DFT results

Crystal; Symmetry; Case; Theory; Shear stress (true) at 19.2% applied shear strain [GPa]; Shear stress (true) at 21% applied shear strain [GPa]; Shear stress (true) at 22.8% applied shear strain [GPa]; Shear stress (true) at 24.5% applied shear strain [GPa]
aluminum nitride; P6₃mc, #186; ordered substitutional alloy with C occupying 1/8 of the Al sites, wurtzite, charge-neutral Al₇CN₈ supercell, space group P3m1, (10-10)[-12-10] shear, other stress components relaxed; RPBE; 16.4; 16.5; 16.0; 14.3